Simulation summary

r2SCAN meta-GGA predicts that C incorporated on the O sublattice next to the H interstitial in alpha-quartz SiO$_2$ (charge -1, atom: C with 1 H at 1.09 Å and 2 Si at 1.73 Å, part of the defect) has a net Bader charge on C in the ground state of -2.05 e.